Calculated properties

r2SCAN run on a-Ga2O3, Ga atom (bonded to 4 O; 3.01 Å from the defect) at an O vacancy holding two H (charge +2; as one H on metal and a hydroxyl; the missing O was bonded to 3 Ga; nearest metals Ga at 1.8 Å, Ga at 1.9 Å, Ga at 2.3 Å, Ga at 3.0 Å and Ga at 3.7 Å) (remark: not checked against measurements; a learned potential made the glass; without the cell's charged background, about 0.2 eV higher per unit of positive charge; with the core hole its sign may differ) finished: initial-state contribution to the Ga 1s binding energy shift from the average over Ga atoms in the defect-free film = 0.41 eV, Ga 1s binding energy shift without final-state effects, relative to the same atom in the absence of the defect = 0.16 eV